{"formula": "VPd7", "sg": "I4/mmm", "xc": "MEAM (force field)", "bulk modulus B [GPa]": 208}